| Crystal | Space group | System | experimental value | Functional | Result |
|---|---|---|---|---|---|
| CoPt2Ni | P-1 | - | - | GGA-PBEsol | a 2.672 Å; lattice parameter b 4.492 Å; c lattice constant 4.637 Å; volumetric mass density 16.15 g/cm³; ⟨dNN⟩ 2.611 Å; average nearest-neighbor distance around Ni (CN = 12) 2.644 Å |
| PdSe2 | Pa-3 | at 8 GPa | PdSe2 (distorted pyrite-type orthorhombic, Pbca) at ambient pressure: density 6.77 g/cm³ | GGA-PBEsol | a 6.012 Å; volumetric mass density 8.080 g/cm³; ⟨dNN⟩ 2.486 Å; shortest bond length from Pd to its first coordination sphere 2.504 Å; longest center-to-vertex distance in the Pd coordination polyhedron 2.504 Å; volumetric strain -6.750 % |
| tetragonal InAlP2 | I-42d, No. 122 | +1.5% biaxial strain in the (001) plane | - | HSE | a 5.771 Å; c lattice constant 11.14 Å; volumetric mass density 3.646 g/cm³; ⟨dNN⟩ 2.429 Å; shortest bond length from In to its first coordination sphere 2.563 Å; longest center-to-vertex distance in the In coordination polyhedron 2.563 Å |
| orthorhombic PtNiGeSi | Pmm2, No. 25 | - | - | r²SCAN | a 3.377 Å; lattice parameter b 3.401 Å; c lattice constant 4.841 Å; volumetric mass density 10.59 g/cm³; ⟨dNN⟩ 2.348 Å; shortest bond length from Pt to its first coordination sphere 2.358 Å |
| triclinic ZnAl2SeTe3 | P1, No. 1 | - | - | GGA-PBEsol | a 5.866 Å; lattice parameter b 5.869 Å; c lattice constant 7.066 Å; volumetric mass density 4.865 g/cm³; ⟨dNN⟩ 2.520 Å |
| chalcopyrite ZnSiN2 | - | -0.5% biaxial strain in the (001) plane | - | r²SCAN | a 4.422 Å; c lattice constant 8.345 Å; volumetric mass density 4.946 g/cm³; ⟨dNN⟩ 1.817 Å; shortest bond length from N to its first coordination sphere 1.744 Å; longest center-to-vertex distance in the N coordination polyhedron 1.744 Å |
| trigonal NaLi2AcP2 | P-3m1, No. 164 | -1.5% biaxial strain in the (0001) plane | - | r²SCAN | a 4.341 Å; c lattice constant 7.308 Å; volumetric mass density 4.537 g/cm³; ⟨dNN⟩ 2.710 Å; shortest bond length from P to its first coordination sphere 2.597 Å; longest center-to-vertex distance in the P coordination polyhedron 3.152 Å |
| Ga3AlPAs3 | R3m | at 2 GPa | - | HSE | a 3.947 Å; c lattice constant 38.69 Å; volumetric mass density 4.695 g/cm³; ⟨dNN⟩ 2.402 Å; shortest bond length from As to its first coordination sphere 2.423 Å; longest center-to-vertex distance in the As coordination polyhedron 2.441 Å |
| tetragonal CrSb2 | I4/mcm, No. 140 | - | CrSb2 (loellingite, Pnnm): density 7.24 g/cm³ | r²SCAN | a 6.651 Å; c lattice constant 5.972 Å; volumetric mass density 7.431 g/cm³; ⟨dNN⟩ 2.919 Å; average nearest-neighbor distance around Cr (CN = 10) 2.932 Å |
| Sr2CdI6 | P-31m | - | - | HSE06+D3 | a 7.998 Å; c lattice constant 7.187 Å; volumetric mass density 4.376 g/cm³; ⟨dNN⟩ 3.092 Å; shortest bond length from Cd to its first coordination sphere 3.038 Å; longest center-to-vertex distance in the Cd coordination polyhedron 3.038 Å |
| monoclinic NaLi3B2F10 | C2/m, No. 12 | +0.5% biaxial strain in the (001) plane | - | HSE | a 12.97 Å; lattice parameter b 5.379 Å; volumetric mass density 2.380 g/cm³; ⟨dNN⟩ 1.617 Å; shortest bond length from F to its first coordination sphere 1.392 Å; longest center-to-vertex distance in the F coordination polyhedron 1.983 Å |
| NiAs-type AlP | - | at 4 GPa | AlP (cubic, F-43m) at ambient pressure: density 2.4 g/cm³ (300 K) | r²SCAN | a 3.557 Å; c lattice constant 5.650 Å; volumetric mass density 3.110 g/cm³; ⟨dNN⟩ 2.492 Å; shortest bond length from Al to its first coordination sphere 2.492 Å; longest center-to-vertex distance in the Al coordination polyhedron 2.492 Å |
| tetragonal B2AsN | P-4m2, No. 115 | at 2 GPa | - | r²SCAN | a 2.978 Å; c lattice constant 4.263 Å; volumetric mass density 4.856 g/cm³; ⟨dNN⟩ 1.776 Å; shortest bond length from B to its first coordination sphere 1.712 Å; longest center-to-vertex distance in the B coordination polyhedron 1.712 Å |
| monoclinic TiSe3 | P2_1/m, No. 11 | - | - | r2SCAN+D3(BJ) | a 5.312 Å; lattice parameter b 3.546 Å; c lattice constant 9.247 Å; volumetric mass density 5.480 g/cm³; ⟨dNN⟩ 2.452 Å; lattice angle β of the conventional cell 97.69 degrees |
| tetragonal AgCd2AlTe4 | I-42m, No. 121 | -1.5% biaxial strain in the (001) plane | - | HSE | a 6.380 Å; c lattice constant 12.85 Å; volumetric mass density 5.526 g/cm³; ⟨dNN⟩ 2.699 Å; shortest bond length from Cd to its first coordination sphere 2.827 Å; longest center-to-vertex distance in the Cd coordination polyhedron 2.827 Å |
| Ti2IrNiCu2Al2 | P-4m2 | - | - | r²SCAN | a 4.231 Å; c lattice constant 6.000 Å; volumetric mass density 8.158 g/cm³; ⟨dNN⟩ 2.582 Å |